| Crystal | Space group | System | Theory | Remark | Result |
|---|---|---|---|---|---|
| herzenbergite (SnS) | - | -2.4% isotropic strain within the (100) plane | rVV10 | - | total energy per atom referenced to zero strain 8.129 meV/atom; average in-plane stress (σxx + σyy)/2 (tensile > 0) -2.206 GPa |
| Al2 Ga1 P5 Sc2 | Imm2, #44 | - | DFT-LDA | - | E_f -0.68 eV atom⁻¹ |
| MoSe2 | - | sheet, +0.75% biaxial strain in its plane | GFN1-xTB (tight binding) | doubtful | directional harmonic mean hole mass ⟨1/mh*⟩⁻¹ 1.879 m_0 |
| AlB3N4 | Pmm2 | at 4 GPa | PBE+D3(BJ) | - | maximum first-shell bond length around aluminum 1.693 Å; dilatation ΔV/V -8.434 % |
| InGaAlSb3 | P3m1 | - | hybrid DFT (HSE06) | - | calculated lowest direct band-gap energy E_dir 0.162 eV |
| TaGe | Fm-3m | - | SevenNet-0 (machine-learned potential) | - | volume per atom 17.4 A^3/atom |
| Al6N5P | Cm | -3% biaxial strain in the (001) plane, other dimensions held | DFT (PBE) | doubtful | directional harmonic mean hole mass ⟨1/mh*⟩⁻¹ 0.369 m_0 |
| Pt3Zn3GaSn | Amm2 | - | DFT (PBE) | - | volume per atom 16.2 A^3/atom |
| C1 Ge1 | P3m1, #156 | -3% isotropic strain within the (0001) plane | DFT (r2SCAN) | - | volume per atom 11.3 A^3/atom |
| Au1 Zr2 | I4/mmm, #139 | - | rev-vdW-DF2 | - | density of states N(E) averaged over approximately EF ± 0.2 eV 0.545 states/eV per atom |
| Ni3 Zn1 | Pm-3m, #221 | - | DFT (PBEsol) | - | density ρ 9.206 g/cm3; average nearest-neighbor distance 2.488 Å; a-axis length 3.518 Å; mean bond length between the Zn site and its 12 nearest neighbours 2.488 Å |
| Ba1 Cd3 Te4 | Pm-3m, #221 | - | DFT (PBE) | - | volume per atom 33.9 A^3/atom |